Task: estimate the r2SCAN+U result for MgWF6 (R-3) (remark: the magnetic order is undecided).
Answer: magnetization M 0.2 μB/atom

Task: estimate the r2SCAN result for L11 PtCu.
Answer: magnetization M 0.0 μB/atom